Computed values

Formula	Space group	Case	Theory	Remark	²⁷Al isotropic hyperfine coupling constant [MHz]	Axial part b of the aluminum-27 hyperfine interaction (A∥ = A_iso + 2b) [MHz]
wurtzite AlN	P6_3mc	Zr_Al–V_Al center, charge 0, spin 1, about Cs symmetry, nucleus: Al with 4 N at 1.87 to 1.89 Å, 1.87 Å from the atom with the most spin, mean of 2 alike, the lower in isotropic coupling's size of 2 such	HSE06	the isotropic part lacks core polarization	-14.7	0.61